{"formula": "lithium bismuth sulfide Li₂BiS₃", "sg": "P1̄", "xc": "r2SCAN + spin-orbit coupling", "VB spin splitting [meV]": 0.00, "k-linear spin-splitting coefficient of the valence band [eV Å]": 0.00, "spin-orbit-induced spin splitting in the conduction band [meV]": 0.00, "CB spin-splitting coefficient α [eV Å]": 0.00}